First-principles data

According to RPBE ΔSCF on r2SCAN+rVV10 geometries, a surface Ru atom (bonded to H, O and 9 Ru, and to As of the adsorbate; 1.0 Å below the adsorbate-free surface's top heavy atom; one of 2 alike) beside reacted AsH3 (split into As (on Ru) and 3 × H (on Ru)) on 0.25 ML O(hcp)/Ru(0001)-(2×2) (adsorbed at an areal density of 0.99/nm²) (remark: its lab check passed, but had no case like this; other products may be lower) has a core-level Ru 3d5/2 binding energy (from the Fermi level, calibrated to one measured line) of 280.05 eV and a core-level Ru 3d5/2 binding-energy shift (relative to the substrate's own line) of 0.05 eV.